Simulation summary

According to DFT (PBEsol), Co8RhPt (P4/m) has a ΔH_mix relative to Co4Pt (I4/m) and Co4Rh (I4/m) of 0.558 meV/atom, a Poisson's ratio (Voigt–Reuss–Hill average) of 0.309, a longitudinal wave velocity of the polycrystalline aggregate of 5.833 km/s, a v_t (polycrystal) of 3.064 km/s and a Debye temperature from elastic constants of 454.0 K.